First-principles data

Cu2ZnSiS4 in Pmn21, Sn substituting for Cu, 1 in 8 by HSE06 (remark: doubtful: it includes the strain energy of another functional's geometry) -> ΔE_sub 3.26 eV
MgGeP2 in I-42d, Pd at the Mg position (Pd_Mg), 1 out of 8 by r2SCAN-L -> ΔE_sub 1.62 eV